Calculated properties

Cu-Ag-Zn compound CuAg2Zn6 (No. 65)
functional: r2SCAN
average Bader charge of Cu: -0.21 e
average Bader charge of Ag: -0.28 e
average Bader charge of Zn: 0.13 e

TaW4Ge2Si8 (No. 139)
functional: r2SCAN
average Bader charge of Ta: 0.97 e
average Bader charge of W: 0.14 e
average Bader charge of Ge: -0.46 e
average Bader charge of Si: -0.08 e

ScMgIr2 (P4/mmm)
functional: r2SCAN
average Bader charge of Sc: 1.62 e
average Bader charge of Mg: 1.62 e
average Bader charge of Ir: -1.62 e

YMgPd4Zn2 (R-3m)
functional: r2SCAN
average Bader charge of Y: 1.74 e
average Bader charge of Mg: 1.60 e
average Bader charge of Pd: -0.95 e
average Bader charge of Zn: 0.23 e

ZrTi3Ni2 (C2/m)
functional: r2SCAN
average Bader charge of Zr: 1.21 e
average Bader charge of Ti: 0.64 e
average Bader charge of Ni: -1.57 e

arsenopyrite-type RuSbS
functional: r2SCAN
average Bader charge of Ru: 0.11 e
average Bader charge of Sb: 0.52 e
average Bader charge of S: -0.62 e

YHfRh2 (P4/mmm)
functional: r2SCAN
average Bader charge of Y: 1.62 e
average Bader charge of Hf: 1.57 e
average Bader charge of Rh: -1.60 e

K4NpO2(SO4)2Cl (No. 13)
functional: r2SCAN+U
average Bader charge of K: 0.89 e
average Bader charge of Np: 2.68 e
average Bader charge of S: 4.06 e
average Bader charge of Cl: -0.85 e
average Bader charge of O: -1.35 e